Simulation summary

[DFT-PBEsol] Si2GeC in Cm, #8, (010)-oriented surface, d_slab = 5.2 Å: electronic density of states near the Fermi level (within about 0.2 eV) = 0.208 states/eV per atom
[DFT-PBE] AlGaAs2 (aluminum gallium arsenide) in P4/mmm, #123, (110)-oriented surface, d_slab = 8.0 Å (remark: doubtful): electronic density of states near the Fermi level (within about 0.2 eV) = 0.667 states/eV per atom
[DFT (LDA)] TiS2 in P63/mmc, sheet, 3 layers: electronic density of states near the Fermi level (within about 0.2 eV) = 0.328 states/eV per atom
[RPBE+D3] SrIn2 in P63/mmc, (10-10) surface, 8.7 Å film: electronic density of states near the Fermi level (within about 0.2 eV) = 0.840 states/eV per atom
[DFT-PBE] Pd-Au-Sn compound PdAuSn8 in C222, #21: electronic density of states near the Fermi level (within about 0.2 eV) = 0.422 states/eV per atom
[DFT-r2SCAN] AuTl2 in I4/mcm, (101) surface, 6.7 Å film: electronic density of states near the Fermi level (within about 0.2 eV) = 0.449 states/eV per atom
[DFT-r2SCAN] α-thorium disilicide: electronic density of states near the Fermi level (within about 0.2 eV) = 0.652 states/eV per atom
[DFT (LDA)] body-centered cubic gold, (111)-oriented surface, d_slab = 8.6 Å: electronic density of states near the Fermi level (within about 0.2 eV) = 0.354 states/eV per atom
[DFT-PBE] La-Ni-Zn compound LaNiZn in P-62m, #189: electronic density of states near the Fermi level (within about 0.2 eV) = 0.718 states/eV per atom
[DFT (LDA)] Ni3Al4 in C2/m, (001) surface, 4.5 Å film (remark: doubtful): electronic density of states near the Fermi level (within about 0.2 eV) = 0.580 states/eV per atom
[DFT-PBEsol] Co2PBr in P-6m2, #187, (11-20)-oriented surface, d_slab = 8.1 Å: electronic density of states near the Fermi level (within about 0.2 eV) = 0.786 states/eV per atom
[RPBE] HfSiTe (hafnium silicon telluride) in P4/nmm, #129, (100)-oriented surface, d_slab = 5.5 Å (remark: doubtful): electronic density of states near the Fermi level (within about 0.2 eV) = 0.448 states/eV per atom
[DFT (LDA)] Mn-Ir compound Mn3Ir in P63/mmc, #194: electronic density of states near the Fermi level (within about 0.2 eV) = 1.063 states/eV per atom
[MS2] Li-Zn compound LiZn in Pm-3m, #221, (110)-oriented surface, d_slab = 10.7 Å: electronic density of states near the Fermi level (within about 0.2 eV) = 0.369 states/eV per atom
[DFT-PBE] Ti-Al compound TiAl2, (010)-oriented slab, approximately 12 Å thick, with Ir on the outermost Al sites: electronic density of states near the Fermi level (within about 0.2 eV) = 0.776 states/eV per atom
[DFT-PBE] Ti-Mo compound TiMo in Cmmm, #65, (010)-oriented surface, d_slab = 9.3 Å: electronic density of states near the Fermi level (within about 0.2 eV) = 1.204 states/eV per atom